Simulation summary

## YZr2Zn9 (C2/m)
r²SCAN results
unit cell dimension a: 9.098 Å
lattice constant b: 5.250 Å
c: 8.836 Å